At the r²SCAN+U level, FeO2 (I-4) shows a net magnetic moment of 0.3 μB/atom.
When CuInTe2 (I-42d) is measured, the bulk modulus is 45.4 GPa (chalcopyrite). According to DFT (r2SCAN), CuInTe2 (I-42d) has a bulk modulus of 49 GPa.
At the DFT-PBE level, HoIr2BeSi (I4mm) shows a volume of 16 Å³/atom.
According to DFT (r2SCAN), Fe6PtGa (P4/mmm) has a density of 9.83 g/cm³, an energy above competing phases of 65 meV/atom, a cohesive energy of 4.68 eV/atom and a states at Fermi level of 0.58 per eV per atom.
According to DFT (r2SCAN), Cs3Ca2Br4Cl3 (I4/mmm) has an electronic permittivity by r2SCAN of 2.62.
At the DFT (r2SCAN) level, NaBaI3 (Cmcm) shows a net magnetic moment of 0.0 μB/atom.
At the DFT (r2SCAN) level, LiFe2NbO6 (Fdd2) shows a largest atomic moment of 3.83 μB, a magnetisation of 0.00 T and a lead of parallel spins over the best other order of -30 meV per magnetic atom.
At the r²SCAN+U level, Mn2O3 (Pmmn) shows a net magnetic moment of 0.0 μB/atom.